Within r2SCAN+rVV10 with HSE06 band edges, Pnma GeS(001) on I-42d CuBSe2(101), fit 2 is found to have a valence offset (film less substrate) of -0.297 eV and a conduction offset (film less substrate) of -0.953 eV. Within HSE06+SOC, In0.4375Ga0.5625Sb/In0.25Al0.75As0.4375Sb0.5625 on In0.25Al0.75Sb(001) is found to have an electron barrier from the first layer into the second of 0.420 eV, a hole barrier from the first layer into the second of 0.424 eV, a calculated first layer's gap of 0.256 eV and a calculated second layer's gap of 1.10 eV. yttrium hafnate pyrochlore was studied in r2SCAN, where its density equals 7.51 g/cm³, its energy above competing phases equals 34 meV/atom and its cohesive energy equals 7.55 eV/atom. GaAs(110) contacted by Re was studied in r2SCAN, where its interface energy equals 1.73 J/m². Pm-3m LaZn(110) on F-43m BAs(110) was studied in r2SCAN+rVV10 with HSE06 band edges (remark: this method failed a lab check: a barrier's change between two metals on one substrate), where its electron barrier equals 1.38 eV and its hole barrier equals 0.371 eV. Within HSE06+SOC, Al0.375Ga0.625N/In0.375Ga0.625N on In0.125Ga0.875N(0001) is found to have an electron barrier from the first layer into the second of -1.28 eV, a calculated first layer's gap of 3.64 eV and a calculated second layer's gap of 1.87 eV. BaSb₂O₆(101̄1) contacted by Ti(0001) was studied in r2SCAN+rVV10 with HSE06 band edges (remark: this method failed a lab check: a barrier's change between two metals on one substrate), where its electron barrier equals 0.741 eV and its hole barrier equals 4.12 eV. Within r2SCAN+rVV10, a LaMg₃(111)/hexagonal BN(0001) junction (remark: this method failed a lab check: work of separation) is found to have a work of separation of 0.433 J/m². Within r2SCAN+rVV10 with HSE06 band edges, a bilayer with TiNBr on top of HgI₂ (remark: this method failed a lab check: barrier for holes) is found to have a hole barrier from the lower sheet into the upper of 0.470 eV. a La₂Zr₂O₇(110)/BaSrTi₂O₆(100) [perovskite (110)] junction was studied in r2SCAN+rVV10, where its work of separation equals 1.05 J/m², its shortest distance across equals 1.84 Å and its interface dipole equals -0.459 eV. Within r2SCAN+rVV10 with HSE06 band edges, the CdF₂(111)/AlPO₄(0001) interface is found to have a valence offset (film less substrate) of -2.13 eV and a conduction offset (film less substrate) of -4.75 eV. Within r2SCAN+rVV10 with HSE06 band edges, Fm-3m LiBr(100) on F-43m GaAs(100), fit 2 is found to have a valence offset (film less substrate) of -2.70 eV and a conduction offset (film less substrate) of 2.12 eV. Within r2SCAN, Pa2HfSiN2 in I41/amd is found to have a formation energy of -1.42 eV per atom. Within r2SCAN+rVV10 with HSE06 band edges, tetragonal BaTiO₃(100) contacted by Al(100) (remark: this method failed a lab check: a barrier's change between two metals on one substrate) is found to have an electron barrier of 0.170 eV and a hole barrier of 3.11 eV. Within r2SCAN+rVV10, Fm-3m Pt(111) on Pmmn Cu3Ge(001), fit 3 is found to have a work of separation of 3.43 J/m², a shortest distance across of 2.36 Å and a contact potential of 1.15 eV. Within r2SCAN+rVV10, a Mg(0001) contact to monolayer Sb₂Te₃ is found to have a unrelaxed work of separation of 0.767 J/m², a spacing of 2.53 Å, a work function of the contact of 3.83 eV and a change of vacuum level on adding the sheet of 0.359 eV. Within G0W0 with spin-orbit coupling, Ca2Pb2ZrTi3O12 in P4 is found to have a calculated band gap of 3.58 eV. Within r2SCAN+rVV10, Ru(0001) on top of orthorhombic perovskite-type LaInO₃(010) is found to have a spacing of 1.89 Å. a MgCu₂(111)/BaSnO₃(100) junction, lattice match 2 was studied in r2SCAN+rVV10 (remark: this method failed a lab check: work of separation), where its work of separation equals 2.66 J/m². Within r2SCAN+rVV10 with HSE06 band edges, AlN(112̄0) contacted by Ta₂GaC(0001), lattice match 3 (remark: this method failed a lab check: a barrier's change between two metals on one substrate) is found to have an electron barrier of 2.14 eV and a hole barrier of 3.51 eV. AlN(112̄0) contacted by Nb₂B₃(010), lattice match 2 was studied in r2SCAN+rVV10 with HSE06 band edges (remark: this method failed a lab check: a barrier's change between two metals on one substrate), where its electron barrier equals 2.44 eV and its hole barrier equals 3.21 eV. the LaInO₃/SrSnO₃ interface, pseudomorphic on LaInO₃(001) was studied in a dielectric-dependent hybrid+SOC (remark: this method failed a lab check: barrier for electrons), where its electron barrier from the first layer into the second equals -1.49 eV. Within r2SCAN+rVV10, P-43m Cu3NbSe4(110) on I-42d CuBSe2(101) is found to have a work of separation of 0.753 J/m², a shortest distance across of 2.24 Å and an interface dipole of -0.325 eV. Within r2SCAN+rVV10, a La₂BiO₂(103)/KTaO₃(110) junction is found to have a shortest distance across of 1.99 Å and an interface dipole of -0.559 eV.